Simulation summary

surface-hydroxylated m-HfO2(-111) (2.3 OH_t and 2.3 OH_br per nm²), surface Hf atom (bonded to 6 O, and to C of the adsorbate; 1.5 Å below the adsorbate-free surface's top heavy atom) beside intact adsorbed InMe3, at a coverage of 0.76/nm²
functional: HSE06 ΔSCF on r2SCAN+rVV10 geometries
remark: its lab check passed, but had no case like this; less sure for a transition metal in a compound
core-level Hf 4f7/2 binding-energy shift (relative to the substrate's own line): -0.04 eV